formula; symmetry; method; remark; enthalpy of mixing ΔH_mix from the F-43m end members CdSe and HgSe [meV/atom]
CdHgSe2; P-4m2; B1WC; doubtful: it includes the strain energy of another functional's geometry; 15.84
ordered Cd0.75Hg0.25Se; P-43m; HSE06; doubtful: it includes the strain energy of another functional's geometry; 3.350
ordered Cd0.25Hg0.75Se; P-43m; PET-MAD-S 1.6 (machine-learned potential); -; 1.612